Computed values

skutterudite cobalt triarsenide | PW91 | theoretical band gap 0.0 eV [lab value: band gap 0.18 eV (skutterudite, polycrystal, hot-pressed, resistivity)]
AlB₃N₄ [Imm2], at 3 GPa | PBE0@PBE | theoretical band gap 5.3 eV
ordered Sc₀.₇₅Al₀.₂₅N [C2/m], -2.4% biaxial strain in the (001) plane | HSE06 | theoretical band gap 1.2 eV
Zn₂GeSiN₄ [Pc], +3% biaxial strain in the (010) plane | HSE06@PBE | theoretical band gap 3.7 eV
ZrO2 [P42/nmc] | HSE03 | theoretical band gap 5.5 eV [lab value: band gap 5.8 eV (tetragonal)]
tetragonal zircon bismuth orthovanadate, -1.2% biaxial strain in the (001) plane | LDA | theoretical band gap 2.5 eV
HfPbBi₂O₆ [Pmm2] | PBE0 | theoretical band gap 2.5 eV
HgZn3S4 [P3m1], +2% biaxial strain in the (10-10) plane | PBE0@PBE | theoretical band gap 2.4 eV